Ba2GaO6Ta (Fm-3m, #225); MACE-MPA-0+D3(BJ) (machine-learned potential) (remark: without LO-TO splitting); top zone-centre optical mode: 764 1/cm
CuW4 (I4/mmm, #139); DFT (PBEsol); softest optical mode frequency at q = 0 (negative if unstable): 94.90 1/cm; phonon-limited basal-plane resistivity at 300 K: 75.72 μΩ-cm; e-ph resistivity at 300 K (I ∥ c): 69.78 μΩ-cm; electron-phonon coupling parameter: 0.981; electron mean free path at 300 K: 2.882 nm
Br2CaClSbSr2 (P4/mmm, #123); rev-vdW-DF2; softest optical mode frequency at q = 0 (negative if unstable): 30.08 1/cm
GaHfNiPd (F-43m, #216); HSE06 hybrid DFT (remark: doubtful: it includes the strain energy of another functional's geometry); formation enthalpy: -0.70 eV atom⁻¹